Computed values

Calculations on CrNiTe4 (#10) with r2SCAN+rVV10 yield an energy of formation of -0.29 eV per atom.
Calculations on MoFeSbO6 (#102) with r2SCAN+U yield a sizes of spin moments (with spin-orbit coupling, Fe) of 3.39 μB and a sizes of spin moments (with spin-orbit coupling, Mo) of 0.57 μB.
With DFT-r2SCAN, we obtain for RhPd5Zn6 (Cmmm) a resistivity times mean free path along worst axis of 16.2 ×10⁻¹⁶ Ω m².
With r2SCAN shifted to the HSE06 gap, we obtain for PbBa2B6O12 (#167) an onset of direct absorption at 1 per μm of 5.59 eV, a calculated onset above band gap of 0.16 eV, an onset of direct absorption at 10 per μm of 5.63 eV, a direct absorption at 589 nm of 0.00 per μm and an efficiency of an ideal solar cell 0.5 μm thick by direct absorption of 0.0 %.
Calculations on Sr2AgMoO6 (P21/c) with DFT-r2SCAN yield a mean spins with what they induce (Ag) of 1 μB.
Calculations on Rb4NpPu3O8 (R-3m) with r2SCAN shifted to the HSE06 gap yield a refractive index at long wavelengths of 2.20, an electronic permittivity of 4.84, a refractive index at 589 nm of 2.64, a birefringence at long wavelengths of 0.302, a birefringence at 589 nm of 0.674 and an onset of direct absorption at 1 per μm of 1.67 eV.
Calculations on Nb2MnMg2O8 (#15) with r2SCAN+U yield an elastic constant (C46) of 0.6 GPa.
With r2SCAN+U+rVV10 shifted to the HSE06 gap, we obtain for Mn2PbI6 (#12) a refractive index at 589 nm (at 30° from a) of 2.34, a refractive index at 589 nm (along b) of 2.41 and a refractive index at 589 nm (at 42° from c) of 2.48.
Calculations on NpLa2O6 (#12) with r2SCAN+U yield an energy of formation of -3.50 eV per atom.
Calculations on AgAu5Si (P4/mmm) with DFT-r2SCAN yield a nearest neighbours (Au–Si) of 2.55 Å, a nearest neighbours (Ag–Au) of 2.93 Å and a nearest neighbours (Au–Au) of 2.93 Å.
With r2SCAN shifted to the HSE06 gap, we obtain for Cd2BiAcO6 (#146) a refractive index at 589 nm (across c) of 2.24 and a refractive index at 589 nm (along c) of 2.18.
Calculations on TiPbLi2Cl8 (#2) with r2SCAN+rVV10 shifted to the HSE06 gap yield a calculated onset above band gap of 0.02 eV, an onset of direct absorption at 10 per μm of 2.56 eV, a direct absorption at 589 nm of 0.00 per μm and an efficiency of an ideal solar cell 0.5 μm thick by direct absorption of 11.7 %.
With r2SCAN+rVV10, we obtain for ZnRuN5H13O2Cl4 (#36) an electrons per atom (filled shells, Zn 3d) of 10, a band centre from the valence band top (filled shells, Zn 3d) of -5.11 eV, an electrons per atom (filled shells, Ru 4d) of 6.2, a band centre from the valence band top (filled shells, Ru 4d) of -1.98 eV, an electrons per atom (filled shells, O 2p) of 4.4 and a band centre from the valence band top (filled shells, O 2p) of -4.27 eV.
With r2SCAN+rVV10, we obtain for AcTl2CsBr6 (#146) an energy above hull of 90 meV/atom, a cohesive energy of 3.49 eV/atom, a density of 4.90 g/cm³ and a formation energy with spin-orbit coupling of -1.635 eV/atom.
Calculations on AuTe2I (#51) with r2SCAN+rVV10 yield an interband ε2 (0.5 eV) of 10, an interband ε2 (0.75 eV) of 13, an interband ε2 (1 eV) of 17, an interband ε2 (1.25 eV) of 30, an interband ε2 (1.5 eV) of 31 and an interband ε2 (2 eV) of 17.
With DFT-r2SCAN, we obtain for ZnAu2Sr5 (#140) an energy of formation of -0.49 eV per atom.
Calculations on ordered Na0.5Li0.5TlTe (#72) with r2SCAN+rVV10 yield an energy of formation of -0.70 eV per atom.
Calculations on the Mössbauer hyperfine parameters of 119Sn in SnGa2AuBa (#107) with DFT-r2SCAN yield an isomer shift against CaSnO3 or SnO2 (Sn) of 2.06 mm/s, a quadrupole splitting (Sn) of 0.12 mm/s, a field gradient Vzz (Sn) of -1.44 ×10²¹ V/m² and a field gradient's asymmetry (Sn) of 0.00.
With DFT-HSE06, we obtain for GaRbFr2F6 (#225) a calculated band gap of 8.04 eV.
With DFT-HSE06, we obtain for Sr2ScGaS5 (Cmc21) a calculated least direct gap of 3.06 eV and a calculated band gap with spin-orbit coupling of 2.91 eV.
With DFT-r2SCAN, we obtain for Pd9ZrY2 (#123) a resistivity times mean free path along worst axis of 22.2 ×10⁻¹⁶ Ω m².
With r2SCAN with spin–orbit coupling, we obtain for GaH4Br (#1) a valence spin splitting of 220 meV and a conduction spin splitting of 70 meV.
Calculations on Sn6V6Ho (#191) with DFT-r2SCAN yield a unscreened plasma energy of free electrons of 2.04 eV, a least unscreened plasma energy over polarisations of 1.78 eV, a lowest plasmon of 16.84 eV, a sunlight absorbed by an opaque piece of 47 %, a daylight through a 10 nm film of 30 % and a width of hyperbolic range of 0.00 eV.
Calculations on Sb4Se3S3 (Pmc21) with r2SCAN+rVV10 yield an elastic constant (C11) of 91.6 GPa, an elastic constant (C12) of 28.2 GPa, an elastic constant (C13) of 18.3 GPa, an elastic constant (C22) of 47.9 GPa, an elastic constant (C23) of 15.0 GPa and an elastic constant (C33) of 35.7 GPa.